Calculated properties

With DFT (r2SCAN), we obtain for GaPd3Y4 (Pmm2) a width of hyperbolic range of 0.00 eV and a mean interband ε2 from 800 to 2500 nm of 39.
Calculations on C2PSSc4 (P-6m2) with DFT (r2SCAN) yield a width of hyperbolic range of 0.45 eV and a mean interband ε2 from 800 to 2500 nm of 8.8.
Calculations on NiCrCl6 (P-31m) with r2SCAN+U+rVV10 yield a width of hyperbolic range of 0.00 eV and a mean interband ε2 from 800 to 2500 nm of 1.9.
With DFT (r2SCAN), we obtain for BaSn5 (P6/mmm) a width of hyperbolic range of 0.56 eV and a mean interband ε2 from 800 to 2500 nm of 46.
Calculations on Mg3Ag2Au (P-3m1) with DFT (r2SCAN) yield a width of hyperbolic range of 0.00 eV and a mean interband ε2 from 800 to 2500 nm of 18.
Calculations on Au8In3La3 (Immm) with DFT (r2SCAN) yield a width of hyperbolic range of 0.00 eV and a mean interband ε2 from 800 to 2500 nm of 54.
With DFT (r2SCAN), we obtain for Cu3Pt2Sc4 (P-3m1) a width of hyperbolic range of 0.00 eV and a mean interband ε2 from 800 to 2500 nm of 46.
Calculations on CoFe3 (Cmmm) with DFT (r2SCAN) yield a width of hyperbolic range of 0.00 eV and a mean interband ε2 from 800 to 2500 nm of 21.
Calculations on Mg2Rh4SnY (R-3m) with DFT (r2SCAN) yield a width of hyperbolic range of 0.00 eV and a mean interband ε2 from 800 to 2500 nm of 36.
With DFT (r2SCAN), we obtain for GaY2Zn2 (Cmmm) a width of hyperbolic range of 0.00 eV and a mean interband ε2 from 800 to 2500 nm of 26.
With DFT (r2SCAN), we obtain for CaNi2Sn (Pmma) a width of hyperbolic range of 0.00 eV and a mean interband ε2 from 800 to 2500 nm of 38.
With DFT (r2SCAN), we obtain for AgBi2In8 (C2/m) a width of hyperbolic range of 0.00 eV and a mean interband ε2 from 800 to 2500 nm of 84.
With DFT (r2SCAN), we obtain for GaGe3La2Ni4 (P-4m2) a width of hyperbolic range of 0.00 eV and a mean interband ε2 from 800 to 2500 nm of 30.
Calculations on Ag2Al3Ba (C2/m) with DFT (r2SCAN) yield a width of hyperbolic range of 0.00 eV and a mean interband ε2 from 800 to 2500 nm of 44.
With r2SCAN+rVV10, we obtain for BiCdSb (P3m1) a width of hyperbolic range of 0.00 eV and a mean interband ε2 from 800 to 2500 nm of 80.
With DFT (r2SCAN), we obtain for BaCu2Ga2 (I4/mmm) a width of hyperbolic range of 0.00 eV and a mean interband ε2 from 800 to 2500 nm of 21.
Calculations on AmLiSe2 (R-3m) with DFT (r2SCAN) yield a width of hyperbolic range of 0.00 eV and a mean interband ε2 from 800 to 2500 nm of 3.5.
Calculations on Ba2PPd4Sb3 (P-4m2) with DFT (r2SCAN) yield a width of hyperbolic range of 0.00 eV and a mean interband ε2 from 800 to 2500 nm of 30.
With DFT (r2SCAN), we obtain for ErZn2 (Imma) a width of hyperbolic range of 0.00 eV and a mean interband ε2 from 800 to 2500 nm of 40.
With DFT (r2SCAN), we obtain for BaIn2Mg2 (I4/mmm) a width of hyperbolic range of 0.00 eV and a mean interband ε2 from 800 to 2500 nm of 17.
Calculations on Ag2TiZr2 (Cmmm) with DFT (r2SCAN) yield a width of hyperbolic range of 0.00 eV and a mean interband ε2 from 800 to 2500 nm of 41.
Calculations on AlPdSc2 (P4/mmm) with DFT (r2SCAN) yield a width of hyperbolic range of 0.00 eV and a mean interband ε2 from 800 to 2500 nm of 28.
With DFT (r2SCAN), we obtain for Co2ScZr2 (P4/mbm) a width of hyperbolic range of 0.00 eV and a mean interband ε2 from 800 to 2500 nm of 44.
Calculations on Ge2Ni9W (P4/mmm) with DFT (r2SCAN) yield a width of hyperbolic range of 0.00 eV and a mean interband ε2 from 800 to 2500 nm of 51.
With r2SCAN+rVV10, we obtain for Bi5Ca3 (I-4m2) a width of hyperbolic range of 0.00 eV and a mean interband ε2 from 800 to 2500 nm of 55.
With DFT (r2SCAN), we obtain for Sc6Pt2In (Immm) a width of hyperbolic range of 0.00 eV and a mean interband ε2 from 800 to 2500 nm of 37.
Calculations on MnTa3 (Immm) with DFT (r2SCAN) yield a width of hyperbolic range of 0.00 eV and a mean interband ε2 from 800 to 2500 nm of 35.
Calculations on Pd3TiZn2 (P4/mmm) with DFT (r2SCAN) yield a width of hyperbolic range of 0.00 eV and a mean interband ε2 from 800 to 2500 nm of 39.
With DFT (r2SCAN), we obtain for ZrZnSb2 (P4/mmm) a width of hyperbolic range of 0.00 eV and a mean interband ε2 from 800 to 2500 nm of 39.
Calculations on Ni3As (I-4) with DFT (r2SCAN) yield a width of hyperbolic range of 0.00 eV and a mean interband ε2 from 800 to 2500 nm of 42.
Calculations on NbRh5Y2Zn2 (P4/mbm) with DFT (r2SCAN) yield a width of hyperbolic range of 0.00 eV and a mean interband ε2 from 800 to 2500 nm of 44.
Calculations on AuBi2 (P-3m1) with r2SCAN+rVV10 yield a width of hyperbolic range of 0.00 eV and a mean interband ε2 from 800 to 2500 nm of 68.